1. bismuth selenide Bi2Se3 (#62), (100) face, film thickness 5.8 Å: DFT (LDA) specific surface energy 0.23 J m⁻²
2. barium manganese phosphide BaMn2P2 (#139), (101) face, film thickness 7.2 Å: PET-OMat-S (machine-learned potential) specific surface energy 1.07 J m⁻²